r2SCAN+rVV10 gives 2H-SnS2 in P-3m1, trigonal (-0.8% axial strain in the [11-20] direction) a volume of 23.0 Å³/atom.
PET-MAD-S 1.6 (machine-learned potential) predicts that Ba2CaSnSe2S2 in P2/m has a formation energy of -1.87 eV/atom.
AFQMC predicts that AlS in Fmm2, orthorhombic has a cohesive energy (E_coh) of 4.363 eV/atom.
DFT-LDA gives CsCuC2 in P4/mmm, tetragonal a volume of 25.7 Å³/atom.
HISS+SOC gives In3GaP4 in P3m1, trigonal a volume of 23.9 Å³/atom.
PET-MAD-S 1.6 (machine-learned potential) predicts that LiK2BiCl6 in R3 (remark: doubtful) has a formation energy of -1.81 eV/atom.
r²SCAN predicts that RbNaTeCl6 in P312, trigonal (at the lattice parameters of RbNaTeBr6) (remark: without LO-TO splitting) has a highest phonon wavenumber at q = 0 (without LO–TO splitting) of 267 cm⁻¹.
PBEsol+DMFT predicts that CrP in Cmcm, orthorhombic has a max. long-lived d moment (PM state) of 0.341 Bohr magnetons, a largest equal-time local magnetic moment of any d shell of 1.920 Bohr magnetons and a quasiparticle mass enhancement of 1.346.
r2SCAN+SOC gives HfTiAg4Al2 in P-6m2, hexagonal (at the lattice parameters of HfTiPd4Al2) a DOS near E_F (about ±0.2 eV) of 0.504 states/eV per atom.
MS-PBEl predicts that ScNbSe4 in C2/m has an electron band mass of 0.32 mₑ.
PET-MAD-S 1.6 (machine-learned potential) gives ZrMo2Si6 in C222 a VRH shear modulus G of 132.2 GPa, a VRH Young's modulus of 315.3 GPa, a Poisson's ratio (Voigt–Reuss–Hill average) of 0.192, a longitudinal acoustic velocity (polycrystalline average) of 7.692 km/s, a transverse wave speed c_T in a polycrystalline solid of 4.747 km/s and an elastic Debye temperature θ_D of 643.8 K.
r2SCAN+D3(BJ) predicts that NbMoSe3Te in P3m1, trigonal has a volumetric mass density of 6.839 g/cc, an average nearest-neighbor distance of 2.595 angstrom, a cell parameter a of 3.441 angstrom, a length of lattice vector c of 13.11 angstrom and a mean Nb-site bond distance (CN = 6) of 2.593 angstrom.
AM05 gives Hf4AlPC2 in P-6m2, hexagonal a DOS near E_F (about ±0.2 eV) of 0.406 states/eV per atom.
MACE-MPA-0+D3(BJ) (machine-learned potential) gives AuBGeO4 in I-4 a bulk modulus B_0 of 142 GPa.
r2SCAN+rVV10 gives LiScPb2O6 in R3, rhombohedral a formation energy of -1.91 eV/atom.
PET-OMat-S (machine-learned potential) predicts that PtCuAl2 in I4/mmm, tetragonal (remark: doubtful: it relaxed to a cell whose proportions differ from the given one's by over 8%) has a bulk modulus B_0 of 157 GPa.
optB86b-vdW gives Bi2Sb2SSeTe4 in Cm, monoclinic (+1% axial strain in the [001] direction) a calculated smallest valence-to-conduction band gap at the same k-point of 0.424 eV.
HSE predicts that NbNi2 in P6/mmm, hexagonal (at the lattice parameters of MoNi2) has a DOS near E_F (about ±0.2 eV) of 0.677 states/eV per atom and a highest spin moment of any atom of 0.009 Bohr magnetons.
GGA-PBEsol predicts that TiTaMnNi in F-43m, cubic (remark: without LO-TO splitting) has a highest phonon wavenumber at q = 0 (without LO–TO splitting) of 259 cm⁻¹.
PET-OMAD-S (machine-learned potential) gives CsPOBrCl3 in P1 a VRH shear modulus G of 3.93 GPa, a VRH Young's modulus of 9.96 GPa, a Poisson's ratio (Voigt–Reuss–Hill average) of 0.269, a longitudinal acoustic velocity (polycrystalline average) of 2.034 km/s, a transverse wave speed c_T in a polycrystalline solid of 1.144 km/s and an elastic Debye temperature θ_D of 123.4 K.
PET-OMat-S (machine-learned potential) gives BaCu2P4 in I4/mmm, tetragonal (remark: without LO-TO splitting) a highest phonon wavenumber at q = 0 (without LO–TO splitting) of 474 cm⁻¹.
GGA-PBEsol predicts that Ni2In-type Mg2Sn has a formation energy of -0.07 eV/atom. As measured, Mg2Sn (antifluorite, Fm-3m) has a formation enthalpy of -76.57 kJ/mol (300 K).
rSCAN predicts that CaScTaAu2 in I-4m2, tetragonal has a formation energy of -0.19 eV/atom.
SevenNet-0 (machine-learned potential) predicts that Mg2ZrPt4Ge in P4/mmm (remark: doubtful: the cell is unstable against strain in DFT) has a bulk modulus B_0 of 160 GPa.